* breaking of the Si-N bond by OH⁻(aq) in SiN_x modeled as the cluster SiH(OH)2-NHSiH3, associative attack at 1 molar etchant, with 3 more water molecules included explicitly: LC-ωPBE-D3(BJ)/SMD//B3LYP-D4 (remark: this method missed its lab check; the change with temperature is unreliable; ωB97M-V's Si-N barriers are far below those from measured etch rates) log10 of the reaction rate per bond in 1/s from the Eyring equation at 80 °C with 1 M etchant 4.3
* cluster of 5 Mo atoms on a single layer of 1T-SnS2, most stable cluster geometry obtained, surface reaction not included: r²SCAN+rVV10 (remark: this method missed its lab check; a much lower form may have been missed; a larger cell may hold a lower, longer shape; rests on an intact structure that is metastable against reacting with the surface) island binding energy per atom with respect to well-separated adatoms (> 0 if bound) 0.02 eV, ΔE for detaching one adatom to infinite separation on the surface -0.49 eV, formation energy per metal atom (reference: bulk metal) 2.19 eV, per-atom atomisation energy of the adsorbed cluster into gas-phase atoms, leaving the clean slab 3.80 eV, fragmentation energy into adsorbed clusters of 3 and 2 atoms 2.11 eV
* one Cu atom on suspended single-layer 1H-WS2 with a pair of neighbouring V_S in the upper face, as-landed position, atom supplied from below: r²SCAN+rVV10 (remark: this method missed its lab check) z (mid-plane of the sheet = 0) -2.72 angstrom
* a-In–Ga–Zn–O with cation ratio In:Ga:Zn = 4:1:1, metal with a share of the trapped electrons at an O vacancy holding one H (charge -1; with two electrons trapped on metals): HSE06 ΔSCF on r²SCAN geometries (remark: not checked against measurements; a learned potential made the glass; without the cell's charged background, about 0.2 eV higher per unit of positive charge; most sites may ionize in a larger cell; some sites aren't minima in HSE06; some sites include a lasting rearrangement of the glass; most sites are probably less stable than at charge +1) mean shift in In 3d core-electron binding energy (ΔCEBE) across 13 sites where the atom is indium, measured from that element's average in the defect-free film -0.37 eV, lowest In 3d binding energy shift among 13 In sites with respect to the In average in the defect-free film -0.84 eV, In 3d chemical shift with respect to the average In 3d binding energy in the defect-free film, highest of 13 sites where that atom is indium 0.07 eV, average In 3d binding energy shift of the 3 In atoms coordinated by 3 O, with respect to the In average in the defect-free film -0.23 eV, average In 3d binding energy shift of the 6 In atoms coordinated by 4 O, with respect to the In average in the defect-free film -0.49 eV, average In 3d binding energy shift of the 3 In atoms coordinated by 5 O, with respect to the In average in the defect-free film -0.25 eV
* Al-terminated θ-CuAl2(110) surface with one F adatom per supercell, cut with its top layer 1.35 Å above the next (Al) layer, termination variant 1, 163 Å² surface cell: r²SCAN + Boltzmann transport (remark: this method missed its lab check on pure metals) diffusivity of surface scattering, 1 - p (0 if perfectly specular) 0.484, ⟨Δρ·d⟩ per surface, average over current directions, thick film 6.33 μΩ cm nm, (ρ_film − ρ_0)·t/2 for a thick film with two identical surfaces, j ∥ [001] 5.39 μΩ cm nm, (ρ_film − ρ_0)·t/2 for a thick film with two identical surfaces, j ∥ [1-10] 7.29 μΩ cm nm, non-specular (diffuse) scattering cross section per defect 15.9 Å², ρt (defective) − ρt (clean), scaled to an areal defect density of 1 nm⁻² 2.08 μΩ cm nm
* Nb2N (P-31m), Co in an interstitial position (Co_i): PBEsol on r²SCAN geometries (remark: not checked against measurements) heat of solution of Co from bulk cobalt 3.30 eV
* gaseous GeMeF3⁺, doublet, cation of: trifluoro(methyl)germane: ωB97X-D3(BJ) Hirshfeld atomic charge of Ge 0.88 e, total Hirshfeld charge of the methyl group 0.45 e, Hirshfeld charge on each F atom -0.11 e, spin population (Hirshfeld) of the germanium atom 0.19, methyl Hirshfeld spin population 0.62, Hirshfeld spin population per F atom 0.06
* gas-phase addition of SiH4 to Nb((CH3)3CN)(N(CH3)2)3 to give Nb((CH3)3CNH)(N(CH3)2)3(SiH3) (with SiH4 as the second reactant): transition-state theory with Eckart tunneling on ωB97M-V//ωB97X-D3(BJ) (remark: not checked against measurements; may be far slower at low pressure) log10(k_∞/k_coll) at 100 °C -21.8, log10(k_∞/k_coll) at 200 °C -18.1, log10(k_∞/k_coll) at 300 °C -15.6, log10(k_∞/k_coll) at 400 °C -13.7
* the gas-phase reaction Ti(C5Me5)(OtBu)3 → Ti(C5Me5)(OtBu)2 + OtBu: PBE0-D3(BJ) reactant Ti-O distance to the leaving group 1.810 angstrom, Σ(Wiberg-Mayer bond orders) to the leaving ligand 0.95, relaxed force constant of the bond that breaks 290 N/m, q_Bader(LG), reactant (LG = leaving group) -0.59 e, non-ZPE-corrected dissociation energy to fragments in their unrelaxed geometries 431 kJ mol⁻¹
* ε-Ti2N (P42/mnm): r²SCAN (remark: not checked against measurements) ballistic conductance per unit area across the (001) plane 0.818 ×10¹⁵ S/m², ballistic conductance per unit area across the (100) plane 0.428 ×10¹⁵ S/m², ballistic conductance per unit area across the (110) plane 0.424 ×10¹⁵ S/m², ballistic conductance per unit area across the (101) plane 0.739 ×10¹⁵ S/m², ballistic conductance per unit area across the (111) plane 0.691 ×10¹⁵ S/m², direction-averaged specific Sharvin conductance 0.582 ×10¹⁵ S/m²
* bimolecular gas-phase insertion step SiCl2 + SiCl(CH3)3 → CH3Si(CH3)2SiCl3: PW6B95-D3(BJ)//ωB97X-D3(BJ) enthalpy of reaction at 298 K -130.4 kJ mol⁻¹
* 4H-SiC, Ru-for-Si substitution (RuSi), 4H polytype, charge 0, on the Si site with 4 C at 1.89 to 1.90 Å, atom: C with 3 Si at 1.88 Å and 1 Ru at 1.98 Å, 2.0 Å from the defect: r²SCAN ΔSCF (remark: such values missed their lab check) C 1s core-level shift relative to the same site in the perfect crystal 0.03 eV, C 1s XPS chemical shift vs. the mean of all carbon sites in the defect-free crystal 0.06 eV, initial-state contribution to the C 1s core-level shift relative to the same site in the perfect crystal 0.34 eV, ΔE_B(C 1s) due to final-state effects (vs. the same site in the pristine host) -0.31 eV
* a-In–Ga–Zn–O with cation ratio In:Ga:Zn = 1:3:2, O atom (bonded to 1 In and 2 Ga; 3.24 Å from the defect) at an O vacancy (charge +2; the missing O was bonded to 2 In and 2 Zn; nearest metals In at 2.0 Å, In at 2.2 Å, Zn at 2.7 Å, Zn at 3.2 Å and Zn at 3.7 Å): r²SCAN (remark: such values missed their lab check; a learned potential made the glass) ¹⁷O quadrupole coupling C_Q (eQV_zz/h) 4.67 MHz, EFG tensor asymmetry 0.80
* Hf0.5Zr0.5O2 (polar orthorhombic, Pca2_1) co-doped with Al on 6.25% and Ge on 3.12% of cation sites, with charge-compensating vacancies on 1.56% of the O sublattice, zero stress, one Zr15Hf14Al2GeO63 SQS supercell, coherent switching, oxygen moving across the cation planes, Pbcm pathway: GGA-PBEsol (remark: not checked against measurements) polarization switching barrier 157.2 meV per formula unit, total energy change on polarization reversal with the dopant configuration frozen 13.0 meV per formula unit, half of the polarisation reversal 2P_s along the c-axis 77.2 μC cm⁻²
* amorphous InGaZnO4 of low density (4.75 g/cm³), Ga atom (bonded to 4 O; 3.78 Å from the defect) at interstitial H (charge +1; as a hydroxyl; nearest metals In at 2.5 Å, In at 2.6 Å, In at 2.7 Å, Zn at 2.9 Å and Ga at 3.2 Å): HSE06 on r²SCAN geometries (remark: such values missed their lab check; a learned potential made the glass; the sign means little, as η is near 1) ⁷¹Ga quadrupolar coupling constant C_Q 19.3 MHz
* 5-layer stack of WS2 in AbA CaC BcB CaC AcA stacking, stacking notation starts at the bottom, capitals mark anions: rev-vdW-DF2 with spin-orbit coupling (remark: not checked against measurements) ⟨φ⟩_2 − ⟨φ⟩_1 (layer averages of the electrostatic potential at the atoms, numbered from the lowest layer) 68.5 mV, ⟨φ⟩_3 − ⟨φ⟩_2 (layer averages of the electrostatic potential at the atoms, numbered from the lowest layer) 60.3 mV, ⟨φ⟩_4 − ⟨φ⟩_3 (layer averages of the electrostatic potential at the atoms, numbered from the lowest layer) -60.4 mV, ⟨φ⟩_5 − ⟨φ⟩_4 (layer averages of the electrostatic potential at the atoms, numbered from the lowest layer) -9.1 mV
* the reaction Ti(C6H6)2(g) + Al(CH3)3(g) + 39/2 H2(g) → TiAl(s) + 15 CH4(g): CCSD(T) with measured sublimation enthalpies and rev-vdW-DF2's formation energy of the solid reaction enthalpy at 298 K -13.59 eV
* tetragonal (P42/nmc) Hf0.5Zr0.5O2 doped with 9.38 at.% Si (cation basis), 0 GPa, Zr15Hf14Si3O64 quasirandom supercell, single configuration: GGA-PBEsol (remark: the same calculation in r2SCAN+rVV10 missed its lab check; the tetragonal cell is distorted, and is tetragonal only on average) energy relative to the polar orthorhombic Pca2_1 phase -59.3 meV per formula unit
* the intrinsic stacking fault on (111) in a random zinc-blende Ga0.75Al0.25P alloy, without segregation: r²SCAN (remark: this method missed its lab check) stacking fault energy 40.4 mJ/m²
* Si(100)-(2×1) passivated with one H per dimer atom, in which 1.7 H/nm² have been swapped for F, 1.18 nm² surface cell: RPBE//r²SCAN+rVV10 (remark: r2SCAN+rVV10 missed its lab check on level shifts) E_vac(modified) − E_vac(unmodified), each relative to the potential deep in the slab 0.36 eV
* LiRhGa2 (Fm-3m): r²SCAN+SOC (remark: not checked against measurements) squared intraband plasma frequency in energy units, ħ²ω_p² 56.2 eV²
* isolated system of one neutral iodine atom and one neutral bismuth atom, zero of energy at infinitely separated atoms, lowest electronic state obtained: scalar-relativistic LDA (remark: not checked against measurements) pair potential V(r) at r = 0.4 Å 9298.3 eV, pair potential V(r) at r = 0.45 Å 6549.3 eV, pair potential V(r) at r = 0.5 Å 4774.4 eV, pair potential V(r) at r = 0.6 Å 2682.2 eV, pair potential V(r) at r = 0.7 Å 1567.7 eV, pair potential V(r) at r = 0.8 Å 963.4 eV
* gaseous Re(O)H, name: hydridooxorhenium: ωB97M-V//ωB97X-D3(BJ) (remark: not checked against measurements; a ground state's spin is unsure) IE_v 8.89 eV, adiabatic ionisation energy 8.59 eV, VEA 1.21 eV, EA_adiab 1.35 eV
* reaction cyclo[CH(SiI)CHCHCHCH]* → cyclo[CH(Si)CHCHCHCH]* + I* on Si-terminated hexagonal MoSi2(10-11): RPBE//rev-vdW-DF2 activation barrier relative to the adsorbed reactant 0.46 eV